At the DFT (r2SCAN) level, GaB5P3As3 (P3m1) shows a volume of 14 Å³/atom.

According to DFT (LDA), Mg2CdZn2O5 (R3m) has a volume of 12 Å³/atom.

At the DFT-PBE level, the hafnium zirconium oxide Hf3ZrO8 (P-4m2) shows a volume of 11 Å³/atom.

At the PET-OMat-S (machine-learned potential) level, GaSbSeTe2 (Imm2) (+1% uniaxial strain along [001]) shows a volume of 28 Å³/atom.